When the reaction O-H* + VO(OiPr)3 → O-V(OH)(OiPr)3* (addition across a double bond) on low-cristobalite SiO$_{2}$(101) with 4.9 single silanol groups per square nanometre (A = 1.63 nm² per surface cell) is calculated with RPBE//r2SCAN+rVV10 (remark: not checked against measurements), the adsorption energy of the reactant before it reacts (negative values mean binding) is 0.11 eV, the E$_{rxn}$ (product vs. separated reactants) is 1.04 eV and the energy of reaction from isolated reactants to product, at the best site identified is 0.74 eV.